Crystal  System  Theory  Remark  Thermochemical threshold at 0 K [eV]
the gas-phase dissociative electron attachment e⁻ + MnCp(CO)(OH2) → Mn(CO)(OH2) + Cp⁻  -  PBE0-D3(BJ)//ωB97X-D3(BJ)  not checked against measurements; a ground state's spin is unsure  1.73
dissociative electron ionisation of an isolated CHF$_{2}$CF$_{2}$CHF$_{2}$ molecule into CHF$_{2}$CF$_{2}$⁺, neutral CHF$_{2}$ and 2 outgoing electrons  parent molecule: 1,1,2,2,3,3-hexafluoropropane  CCSD(T)//ωB97X-D3(BJ)  -  12.91